At the r²SCAN+rVV10 level, rhombohedral NiBr2 (0001) deposited on B3 BeTe (110) shows a work of interfacial separation of 0.18 J m-2, a minimum interfacial distance of 3.82 Å and an interface dipole (ID) of 0.04 eV.